We ran rev-vdW-DF2//r2SCAN+rVV10 on the reaction Zr(tfac)2* + 2 F* → Zr vacancy + ZrF2(tfac)2(g) (tfac = trifluoroacetylacetonate) at a top Zr atom (originally bonded to 6 F) on (100) surface of β-ZrF<sub>4</sub> (surface unit cell of 1.54 nm²) (remark: not checked against measurements; a state may be metastable; crowded by its periodic images) and found that its ΔE<sub>des</sub> of the etch product is 2.88 eV.

When an Y–Ti defect pair (Y<sub>Al</sub>–Ti<sub>Al</sub>) in aluminum nitride (most favourable atomic arrangement for each defect charge) is calculated with DFT-r2SCAN (remark: not checked against measurements), the lowest eigenvalue of the elastic dipole tensor in charge state 0 (positive for lattice expansion) is 13.3 eV, the intermediate eigenvalue of the elastic dipole tensor in charge state 0 (positive for lattice expansion) is 26.4 eV and the largest principal value of the elastic dipole tensor in charge state 0 (positive for lattice expansion) is 28.0 eV.